Computed values

I$_\text{Se}$ in Ba$_{4}$BiSe$_{2}$ (#141) (site fraction 1/8) was studied in vdW-DF2, where its density of states within about 0.4 eV of the Fermi level equals 0.718 states/eV per atom.
V$_\text{Ga}^{0}$ (5-fold site) in Ca$_{2}$CuGa$_{3}$Al$_{4}$ (#115) (30-atom cell, μ$_{i}$ = μ$_{i}$(pure element)) was studied in GGA-PBEsol, where its formation energy equals 1.45 eV.
V$_\text{Sn}^{0}$ in Ni$_{2}$ZrSnO$_{6}$ (#146) (40-atom host supercell) was studied in r²SCAN (remark: not the ground state), where its mean outward shift of the defect site's first shell of neighbours equals 0.234 Å and its largest shift of a host atom equals 0.333 Å.
The (001) facet of AlSiP$_{3}$ (#62) (6.1-Å-thick slab) was studied in PET-OMAD-S (machine-learned potential), where its surface energy equals 0.49 J/m2.